Computed values

Calculations on CuAu-type InGaAs2 (ε_biax = +0.75% in the (001) plane) with DFT-PBE yield a strain perpendicular to the (001) plane of -0.728 %. With DFT (r2SCAN), we obtain for RbSr3AsSe2 [P4/mmm, tetragonal] (ε_biax = -1% in the (001) plane) a strain perpendicular to the (001) plane of 0.198 %. Calculations on Ba2TiSnO6 [P4/mmm] (-2.25% biaxial strain in the (001) plane) with DFT-PBEsol yield a strain perpendicular to the (001) plane of 1.613 %. With DFT-PBE, we obtain for Mn3Co2Ni [P4/mmm, tetragonal] (ε_biax = -0.8% in the (001) plane) a strain perpendicular to the (001) plane of 0.831 %. With DFT-PBEsol, we obtain for ZrCuPb2 [P4/nmm, tetragonal] (ε_biax = +1.2% in the (001) plane) a strain perpendicular to the (001) plane of -1.121 %. Calculations on K2SbNbO6 [P4/mmm, tetragonal] (ε_biax = -2.4% in the (001) plane) with DFT-PBEsol yield a strain perpendicular to the (001) plane of 0.887 %. Calculations on NiCu2Al [P2/m] (-0.5% biaxial strain in the (001) plane) with DFT-PBE (remark: doubtful) yield a strain perpendicular to the (001) plane of 0.360 %. With DFT-PBE, we obtain for CuAu-ordered Ga2PAs [P-4m2] (+0.8% biaxial strain in the (001) plane) a strain perpendicular to the (001) plane of -0.671 %. Calculations on CrMn2GaN [P4/mmm, tetragonal] (ε_biax = -2% in the (001) plane) with DFT (LDA) yield a strain perpendicular to the (001) plane of 1.055 %. Calculations on HfZrGe2O8 [I-4m2, tetragonal] (ε_biax = -3% in the (001) plane) with DFT-PBEsol yield a strain perpendicular to the (001) plane of 2.161 %. Calculations on tetragonal rutile SnO2 (ε_biax = -0.8% in the (001) plane) with DFT (r2SCAN) yield a strain perpendicular to the (001) plane of 0.576 %. Calculations on SrCaPbTiO6 [I-4] (-1.5% biaxial strain in the (001) plane) with DFT-PBEsol yield a strain perpendicular to the (001) plane of 1.060 %. With DFT (r2SCAN), we obtain for La2AgZnSb4 [P-4m2, tetragonal] (ε_biax = -2% in the (001) plane) a strain perpendicular to the (001) plane of 2.140 %. Calculations on WGeSi [I4mm, tetragonal] (ε_biax = +1.5% in the (001) plane) with DFT-PBE yield a strain perpendicular to the (001) plane of -0.606 %. With DFT-PBE, we obtain for Ba3GeO5 [I4/mcm, tetragonal] (ε_biax = +1.5% in the (001) plane) a strain perpendicular to the (001) plane of -1.452 %. With DFT (r2SCAN), we obtain for BaPbSr2Hf4O12 [I4/mmm, tetragonal] (ε_biax = +1% in the (001) plane) a strain perpendicular to the (001) plane of -0.474 %. With DFT-PBE, we obtain for In2Ga2SeTe3 [Fmm2, orthorhombic] (ε_biax = +2.4% in the (001) plane) (remark: doubtful) a strain perpendicular to the (001) plane of -1.573 %. Calculations on La2PdCuSb4 [P-4m2, tetragonal] (ε_biax = +1.5% in the (001) plane) with DFT-PBEsol yield a strain perpendicular to the (001) plane of -1.714 %. Calculations on Ta2VC3 [I4/mmm, tetragonal] (ε_biax = +1.5% in the (001) plane) with DFT (r2SCAN) yield a strain perpendicular to the (001) plane of -0.624 %. With DFT-PBE, we obtain for LuBi2O4Cl [P4/mmm, tetragonal] (ε_biax = -1% in the (001) plane) a strain perpendicular to the (001) plane of 0.665 %. With DFT (LDA), we obtain for HfNi12Ga3 [P4/mmm, tetragonal] (ε_biax = +2% in the (001) plane) a strain perpendicular to the (001) plane of -2.779 %. With DFT-PBEsol, we obtain for BaSrHfTiO6 [P4/nmm] (-0.75% biaxial strain in the (001) plane) a strain perpendicular to the (001) plane of 0.404 %. With DFT-PBE, we obtain for Co2NiIn [I4/mmm, tetragonal] (ε_biax = +2.4% in the (001) plane) a strain perpendicular to the (001) plane of -3.618 %. With DFT-PBE, we obtain for NiFe [P4mm, tetragonal] (ε_biax = -0.5% in the (001) plane) a strain perpendicular to the (001) plane of 0.516 %. Calculations on TiMoC [I-4m2, tetragonal] (ε_biax = -1% in the (001) plane) with DFT-PBE yield a strain perpendicular to the (001) plane of 0.887 %. Calculations on Co3Pt2Ni3 [P-4m2] (-1.6% biaxial strain in the (001) plane) with DFT (LDA) yield a strain perpendicular to the (001) plane of 1.825 %. Calculations on ZrGeSi2O8 [I-4, tetragonal] (ε_biax = +1.5% in the (001) plane) with DFT-PBEsol yield a strain perpendicular to the (001) plane of -1.816 %. With DFT-PBEsol, we obtain for InGa3N4 [P-4m2, tetragonal] (ε_biax = +1.2% in the (001) plane) a strain perpendicular to the (001) plane of -1.382 %. Calculations on tetragonal YOCl [P4/nmm] (-1.5% biaxial strain in the (001) plane) with DFT-PBEsol yield a strain perpendicular to the (001) plane of 2.336 %. Calculations on Cs6CdZnBr10 [I-42m] (+1% biaxial strain in the (001) plane) with DFT-PBE yield a strain perpendicular to the (001) plane of -1.019 %. Calculations on Mn3Sn [I4/mmm, tetragonal] (ε_biax = +1.2% in the (001) plane) with DFT-PBEsol yield a strain perpendicular to the (001) plane of -1.230 %. Calculations on Ba2HfZrP4 [P4mm] (+2% biaxial strain in the (001) plane) with DFT-PBEsol yield a strain perpendicular to the (001) plane of -1.107 %.